First-principles data

With PBE+D3(BJ), we obtain for AlCl3 in C2/m, monoclinic (+2% biaxial strain parallel to (001), zero out-of-plane strain) an energy relative to the unstrained cell of 4.343 meV/atom and a mean in-plane stress, positive in tension of 1.793 GPa.

With PBE, we obtain for ordered W0.75Mo0.25O3 in Amm2, orthorhombic (+2.4% axial strain along [010] at fixed cross-section) an energy relative to the unstrained cell of 7.402 meV/atom and a uniaxial stress, positive in tension of 7.144 GPa.

Calculations on a 2D sheet of WSe2 (isotropic in-plane strain of +2%) with PBE yield an energy relative to the unstrained cell of 10.80 meV/atom and a mean in-plane stress, positive in tension of 2.620 N/m.

Calculations on RbYCr2O6 in P4/mmm, tetragonal (ε_[100] = -2.4%, uniaxial) with MACE-MPA-0 (machine-learned potential) yield an energy relative to the unstrained cell of 3.599 meV/atom and a uniaxial stress, positive in tension of -4.160 GPa.

With PBE+rVV10L, we obtain for Ba2GaTaO6 in P4/mmm (+2.4% biaxial strain in the (100) plane) an energy relative to the unstrained cell of 12.04 meV/atom and a mean in-plane stress, positive in tension of 5.938 GPa.

With PET-OMat-S (machine-learned potential), we obtain for SiO2 in Cc, monoclinic (strained +3.6% in shear between [100] and [010]) an energy relative to the unstrained cell of 1.694 meV/atom and a shear stress of 0.963 GPa.

Calculations on Hf5Al2C3 in R-3m, rhombohedral ((0001) plane strained biaxially by +1%) with PET-OMAD-S (machine-learned potential) yield an energy relative to the unstrained cell of 2.909 meV/atom and a mean in-plane stress, positive in tension of 2.990 GPa.

With PET-OMat-S (machine-learned potential), we obtain for TiTaCoAl3 in Amm2 (+2.25% biaxial strain in the (010) plane) an energy relative to the unstrained cell of 7.526 meV/atom and a mean in-plane stress, positive in tension of 3.587 GPa.